{"formula": "MgO", "sg": "Fm-3m", "case": "Pt on Mg's site, charge -1, spin 1/2, about D4h symmetry", "xc": "DD-PBE0 on HSE06 geometries", "net spin on all the Mg atoms [electrons]": -0.01, "net spin on all the O atoms [electrons]": 0.24, "net spin on all the Pt atoms [electrons]": 0.76}
{"formula": "alpha-quartz SiO2", "sg": "P3221", "case": "Zr on Si's site next to Zr on Si's site, charge +1, spin 1/2, about C1 symmetry, nucleus: O with 2 Zr at 2.10 to 2.17 Å, with the most spin", "xc": "DFT-HSE06", "isotropic ¹⁷O hyperfine coupling a [MHz]": -39.8, "axial ¹⁷O hyperfine coupling b (A∥ = a + 2b) [MHz]": -128, "quadrupole coupling eQVzz/h of ¹⁷O [MHz]": -15.1, "field-gradient asymmetry η": 0.23, "net spin on the atom (in its Voronoi cell) [electrons]": 0.892, "net s spin on the atom (in its PAW sphere) [electrons]": 0.011}
{"formula": "bare α-Al2O3(0001)", "case": "Cl atom (in BCl2; bonded to B, and to Al of the surface) of the adsorbed product of the step BCl3 → BCl2* + Cl*, coverage 0.73 per nm²", "xc": "r2SCAN on r2SCAN+rVV10 geometries", "remark": "the product may have lower forms", "Bader charge of Cl (ground state) [e]": -0.71, "Bader charge of Cl (with the core hole, counting its charge) [e]": 0.02, "adsorbate's gain of Bader electrons with the core hole (which overstates the charge transfer)": 0.18}
{"formula": "planar-constrained hexagonal h-Al0.75Sc0.25N doped with Hf on 6.25% of cation sites and charge-balanced by 2.08% cation vacancies", "case": "in-plane cell vectors of the wurtzite phase's (0001) plane scaled by +1% biaxial strain, one special quasi-random Al32Sc12Hf3N48 cell", "xc": "r2SCAN+rVV10", "volume per cation site [Å³]": 21.05, "c/a ratio": 1.345, "mean in-plane stress (positive if tensile) [GPa]": -15.6}